Computed values

Li2NaPS4 in No. 121 by r2SCAN -> electron mass (in the ab plane) 0.70 m_e, electron mass (along c) 0.55 m_e
P5N5Br10 in P-1 by r2SCAN+rVV10 -> electron mass (at 6° from a) 1.6 m_e, electron mass (at 13° from [1−11]) 6.8 m_e, electron mass (at 17° from [011]) 9.4 m_e
MnO7P2V in No. 5 by r2SCAN+U -> electron mass (at 5° from [101]) 0.48 m_e, electron mass (along b) 0.50 m_e, electron mass (at 21° from c) 0.53 m_e
Ca3P2F in C2/c by r2SCAN -> electron mass (at 16° from [101]) 0.56 m_e, electron mass (at 28° from [10−1]) 1.9 m_e
Ag2F2HgS in No. 63 by r2SCAN -> electron mass (along a) 0.37 m_e, electron mass (along b) 0.43 m_e, electron mass (along c) 0.56 m_e
C21H15FO in No. 5 by r2SCAN+rVV10 -> electron mass (at 18° from the normal to the bc plane) 1.6 m_e, electron mass (at 18° from c) 2.4 m_e, electron mass (along b) 5.4 m_e
nickel(II) nitrate (Ni(NO3)2) in No. 148 by r2SCAN+U -> electron mass (in the ab plane) 27 m_e, electron mass (along c) 24 m_e
monoclinic gadolinium molybdate by r2SCAN -> electron mass (at 14° from a) 1.8 m_e, electron mass (along b) 3.6 m_e, electron mass (at 14° from the normal to the ab plane) 6.8 m_e